First-principles data

Calculations on the reaction NH3* + Cl* → NH2* + HCl* on Rh(211) with rev-vdW-DF2 (remark: this method missed its lab check; only an estimate, as no saddle converged; a reactant or product has no intact minimum) yield a reaction barrier referenced to the separately adsorbed reactants of 1.84 eV.
With rev-vdW-DF2, we obtain for the reaction Me-amd* + O* → CH3NC(CH3)NCH2* + OH* on Ir(111) (Me-amd: N,N'-dimethylacetamidinate) (remark: this method missed its lab check) a reaction barrier referenced to the separately adsorbed reactants of 1.26 eV.
With rev-vdW-DF2, we obtain for the reaction Ru(tmm)* + O* → Ru* + CH2C(CH2)CH2O* on Ru(10-15) (tmm: trimethylenemethane) (remark: this method missed its lab check; only an estimate, as no saddle converged) a reaction barrier referenced to the separately adsorbed reactants of 2.25 eV.
Calculations on the reaction SiI* + H* → HI* + Si* on Ru/Si-terminated CsCl-type RuSi(110) with r2SCAN+rVV10//rev-vdW-DF2 (remark: the same calculation in rev-vdW-DF2 missed its lab check) yield a reaction barrier referenced to the separately adsorbed reactants of 1.51 eV.
With optB88-vdW//rev-vdW-DF2, we obtain for the reaction NH3* + I* → NH2* + HI* on Al-terminated γ-TiAl(110) (remark: the same calculation in rev-vdW-DF2 missed its lab check; a lower minimum lies just before the saddle; only an estimate, as no saddle converged) a reaction barrier referenced to the separately adsorbed reactants of 1.67 eV.
With optB88-vdW//rev-vdW-DF2, we obtain for the reaction HI* + O* → OH* + I* on Ni/Si-terminated NiSi(010) (axes b < a < c) (remark: the same calculation in rev-vdW-DF2 missed its lab check; a lower minimum lies just before the saddle) a reaction barrier referenced to the separately adsorbed reactants of 0.13 eV.
With rev-vdW-DF2, we obtain for the reaction TiCl4* + SiI3* → TiCl3* + SiClI3* on Si-terminated C54-TiSi2(111) (remark: this method missed its lab check; further bonds break past the saddle; the top lies below the separated reactants or products) a reaction barrier referenced to the separately adsorbed reactants of 0.75 eV.
Calculations on the surface reaction Al(CH3)3F(ads) + MoF4(ads) → Al(CH3)2F(ads) + Mo(CH3)F4(ads) on Mo(110) with RPBE//rev-vdW-DF2 yield a reaction barrier referenced to the separately adsorbed reactants of 1.45 eV.
With RPBE//rev-vdW-DF2, we obtain for HCl(ads) + O(ads) → OH(ads) + Cl(ads) on Al/Ni-terminated NiAl(110) (remark: a lower minimum lies just before the saddle) a reaction barrier referenced to the separately adsorbed reactants of 0.11 eV.
With optB88-vdW//rev-vdW-DF2, we obtain for the reaction W(N(CH3)2)2* + O* → W(CH3NCH2)(N(CH3)2)* + OH* on W(110) (remark: the same calculation in rev-vdW-DF2 missed its lab check) a reaction barrier referenced to the separately adsorbed reactants of 1.88 eV.
With rev-vdW-DF2, we obtain for the reaction Ti(NH2)Br* + H* → Ti(NH2)* + HBr* on the N/Ti-terminated TiN(100) surface (remark: this method missed its lab check; freeing the products takes more than this barrier; a lower minimum lies just before the saddle; a reactant or product has no intact minimum) a reaction barrier referenced to the separately adsorbed reactants of 2.78 eV.
Calculations on the elementary step Al(CH3)2Cl* + RhCl(PF3)2* → Al(CH3)2Cl2* + Rh(PF3)2* on Al/Rh-terminated RhAl(110) with r2SCAN+rVV10//rev-vdW-DF2 (remark: the same calculation in rev-vdW-DF2 missed its lab check; only an estimate, as no saddle converged; further bonds break past the saddle) yield a reaction barrier referenced to the separately adsorbed reactants of 1.47 eV.
Calculations on the reaction CHCHCHO* + O* → CHCHCO* + OH* on the Cu(111) surface with rev-vdW-DF2 (remark: this method missed its lab check) yield a reaction barrier referenced to the separately adsorbed reactants of 1.19 eV.
With rev-vdW-DF2, we obtain for the reaction Si3H8* + Cl* → SiH3SiH2SiH2* + HCl* on Si-terminated tetragonal MoSi2(112) (remark: this method missed its lab check) a reaction barrier referenced to the separately adsorbed reactants of 1.40 eV.
With RPBE//rev-vdW-DF2, we obtain for Mo(NH)(OH)* + H* → Mo(NH)* + H2O* on the Mo/N-terminated β-Mo2N(001) surface (remark: probably too high; only an estimate, as no saddle converged) a reaction barrier referenced to the separately adsorbed reactants of 2.47 eV.
With rev-vdW-DF2, we obtain for the reaction Ta(N(CH3)2)* + H* → Ta* + HN(CH3)2* on Al-terminated Al3Ta(110) (remark: this method missed its lab check; the saddle is only one stage's, and another may be higher; DFT didn't follow the whole path) a reaction barrier referenced to the separately adsorbed reactants of 1.01 eV.